DFT results

r2SCAN meta-GGA predicts that Rb2HfGe3O9 (#176) has an electron effective mass in the ab plane of 0.48 mₑ and an electron mass parallel to the c-axis of 0.40 mₑ.
r2SCAN meta-GGA gives BaAgW2O8 (P-1) a me* at 2° from b of 1.4 mₑ and an effective mass of conduction electrons along a direction inclined 18° to the reciprocal lattice vector a* of 10 mₑ.
r2SCAN+U predicts that TlFe(AsO4)2 (#119) has an electron effective mass in the ab plane of 5.2 mₑ and an electron mass parallel to the c-axis of 3.7 mₑ.
r2SCAN+rVV10 predicts that CsCoTiSe3 (#11) has an electron effective mass along the b axis of 0.51 mₑ, an effective electron mass at 9° to the c direction of 2.0 mₑ and an effective mass of conduction electrons along a direction inclined 9° to the reciprocal lattice vector a* of 11 mₑ.